Calculated properties

W2MoS6 in Cm, sheet, 2 layers | optB88-vdW (remark: doubtful) | E_vac − E_CBM: 4.3 eV
rhombohedral ScAlO₃ in R3c, substitutional cobalt impurity at the aluminum site (CoAl), Co doping level: 12.5% | DFT (PBE) | a-axis lattice constant: 5.112 Å | length of lattice vector c: 13.32 Å | ⟨d⟩ from the doped site to its 6 NNs: 1.956 Å | relative change in mean atomic volume: 0.000 %
LiAgReI6 in R3, sheet, 1 layer | DFT-LDA (remark: doubtful: it includes the strain energy of another functional's geometry) | E_form: -0.5 eV/atom
Cu, (110)-oriented film, thickness ≈ 10 Å, Ni substituted for the outermost Cu | DFT-LDA (remark: doubtful) | N(E) within ~0.2 eV of EF: 0.857 states/eV per atom | degree of spin polarisation around EF: -45.45 %
Ag2In in R3m, (11-20) surface, 6.1 Å film | DFT (PBE) | γ_surf: 0.5 J/m²
TiO₂, (110)-oriented film, thickness ≈ 10 Å, S substituted for the outermost O | r2SCAN meta-GGA | magnetization M: 0.0 μB/atom
Ge2Si in P3m1, (11-20) surface, 5.9 Å film, hydrogen-capped | DFT (PBE) | computed minimum direct band gap: 1.502 eV
monoclinic SbPO₄ in P2₁/m, (010) slab, film thickness 18.2 Å | PBE+D3 | VBM depth below vacuum: 6.8 eV
monoclinic ordered Al₀.₂₅Ga₀.₇₅As in Cm, (010) slab, film thickness 6.0 Å | DFT (PBEsol) (remark: doubtful: it includes the strain energy of another functional's geometry) | γ_surf: 0.7 J/m²
orthorhombic TaW₂Mo in Cmm2, (010) slab, film thickness 4.5 Å | EAM (force field) | γ_surf: 2.3 J/m²
rhombohedral ScInGa₂O₆ in R3, substitutional aluminum impurity at the gallium site (AlGa) (site 1 of 2), on 1 of 8 sublattice sites | DFT (PBEsol) | a-axis lattice constant: 5.176 Å | length of lattice vector c: 14.02 Å | ⟨d⟩ from the doped site to its 6 NNs: 1.947 Å | relative change in mean atomic volume: -0.756 %
MgI2O6 in P21, F substituting for O (site 1 of 6), 8.33% F | DFT (PBE) (remark: doubtful) | maximum local spin moment: 0.368 Bohr magnetons
orthorhombic PtPd₂Ni₃Si₃ in Amm2, (010) slab, film thickness 21.0 Å | DFT (PBEsol) | γ_surf: 2.0 J/m²
InGaAl2P4 in Pm, Hg substituting for In, 1 in 4 | DFT (PBE) | a-axis lattice constant: 6.898 Å | cell parameter along the b axis: 3.943 Å | length of lattice vector c: 6.912 Å | ⟨d⟩ from the doped site to its 4 NNs: 2.526 Å | relative change in mean atomic volume: -0.245 %
orthorhombic TiGeO₄ in Cmmm, neutral oxygen vacancy (VO) (next to 2 Ge and 1 Ti), 24-site supercell | DFT (PBE) | computed largest gap near EF: 0.210 eV | computed E_gap (HOMO-LUMO): 0.210 eV
1T-FeCl2 in P-3m1, sheet, 2 layers | DFT-LDA | N(E) within ~0.2 eV of EF: 0.823 states/eV per atom | degree of spin polarisation around EF: -100 % | maximum local spin moment: 3.388 Bohr magnetons
HfPdBi in I4mm, (110) surface, 11.9 Å film | r2SCAN+SOC (remark: doubtful: it includes the strain energy of another functional's geometry) | γ_surf: 1.0 J/m²
C40 NbSi2 in P6422, (0001) surface, 8.8 Å film | DFT (PBE) | N(E) within ~0.2 eV of EF: 0.793 states/eV per atom
MgZnSe2 in P3m1 | DFT (PBEsol) | lowest ω_opt(Γ) (< 0 if imaginary): 50.47 cm⁻¹ | direction-averaged optical dielectric constant: 5.978 | static refractive index n(0) averaged over directions: 2.445
GaS, neutral S-on-Ga antisite in a sheet, 36-atom cell, Ga-rich | SevenNet-l3i5 (machine-learned potential) | E_f: 4.0 eV
orthorhombic Sr₃As₄ in Fdd2, (010) slab, film thickness 13.3 Å | DFT (PBEsol) | VBM depth below vacuum: 3.4 eV
cubic Co in Fm3̄m, manganese substitutional (MnCo), Mn doping level: 12.5% | DFT (PBE) | N(E) within ~0.4 eV of EF: 1.296 states/eV per atom | degree of spin polarisation around EF: -38.77 % | total spin magnetic moment of the cell: 13.97 Bohr magnetons | maximum local spin moment: 2.694 Bohr magnetons
Ca2ZrTiO6 in I4/m | DFT (PBE) (remark: doubtful) | CBM effective mass: 1.03 m_0
Ca3Sr in Pm-3m, (111) surface, 6.4 Å film | r2SCAN meta-GGA | N(E) within ~0.2 eV of EF: 1.474 states/eV per atom